DFT results

DFT-PBEsol predicts that Ti2NiAl3 (R-3m) (on the lattice of Ti2PdAl3) has a density of states within about 0.2 eV of the Fermi level of 1.130 states/eV per atom.

r2SCAN50 predicts that CsLuS2 (R-3m) has a calculated smallest direct gap of 6.317 eV.

DFT-HSE06 gives Nb3IrNi2 (P4/mmm) a volume of 14.6 Å³/atom.

DFT (LDA) gives SnPt3S8 (C2/m) (remark: doubtful) a hole mass (harmonic mean over directions) of 1.488 m_e.

DFT-PBEsol predicts that InGaP2 (Pmc21) has a lowest optical phonon at the zone centre (negative if imaginary) of 52.34 cm⁻¹, a mean lattice thermal conductivity at 300 K of 45.41 W/(m K) and a mean lattice thermal conductivity at 300 K with a single isotope of each element of 46.70 W/(m K).

DFT-r2SCAN predicts that B2AsP (R3m) (SL with (m, n) = (2, 2)) has a density of 4.179 g/cm³, a mean distance to the nearest neighbour of 1.992 Å, a lattice constant a of 3.297 Å, a lattice constant c of 32.30 Å, a mean distance from P to its 4 nearest neighbours of 1.995 Å and a mean distance from As to its 4 nearest neighbours of 2.043 Å.

sX-LDA gives NaSbTe2 (P4mm) a volume of 29.8 Å³/atom.

DFT-r2SCAN gives Ca2CdAl7 (P4mm) a density of 2.979 g/cm³, a mean distance to the nearest neighbour of 2.749 Å, a lattice constant a of 4.299 Å, a lattice constant c of 11.51 Å and a mean distance from the Cd site to its 5 nearest neighbours of 2.711 Å.

GW (G₀W₀@r2SCAN) gives LaAuSe2 (Pnnm) a calculated smallest direct gap of 2.271 eV.

DFT-PBEsol gives ScCu4In (F-43m) (+2.4% strain applied along the [001] axis) a density of states within about 0.2 eV of the Fermi level of 0.114 states/eV per atom, an energy relative to the unstrained cell of 3.611 meV/atom and a uniaxial stress, positive in tension of 3.371 GPa.

DFT-r2SCAN predicts that NaAg2BiBr6 (R3) has a volume of 30.2 Å³/atom.

DFT-PBEsol predicts that Sc3S4 (I4/mmm) ((100) in-plane biaxial strain of +1.6%) has a density of states within about 0.2 eV of the Fermi level of 0.272 states/eV per atom, an energy relative to the unstrained cell of 6.700 meV/atom and a mean in-plane stress, positive in tension of 3.365 GPa.

MACE-MPA-0 (machine-learned potential) predicts that tetragonal barium plumbate (I4/mcm) ((100) in-plane biaxial strain of -1%) (remark: without LO-TO splitting) has a highest zone-center phonon frequency of 613 cm-1.

DFT-PBEsol predicts that Pt2Mo-type VNi2 (+3% strain applied along the [001] axis) (remark: without LO-TO splitting) has a highest zone-center phonon frequency of 274 cm-1.

PBEsol on HSE06 bands+SOC predicts that ScNaS2 (R-3m) has an electron mobility at 300 K (mean over directions) of 36.64 cm²/(V s), an electron mobility at 300 K (in the basal plane) of 41.99 cm²/(V s), an electron mobility at 300 K (along c) of 25.95 cm²/(V s), a hole mobility at 300 K (mean over directions) of 33.02 cm²/(V s), a hole mobility at 300 K (in the basal plane) of 45.88 cm²/(V s) and a hole mobility at 300 K (along c) of 7.291 cm²/(V s).

rev-vdW-DF2 predicts that SrCu2SiS3Se (P1) has a calculated band gap of 1.54 eV.